DFT results

With r2SCAN, we obtain for ThAuSi (space group P$\bar{6}$m2) an energy cost of the most favourable interchange of two atoms of different species of 0.56 eV.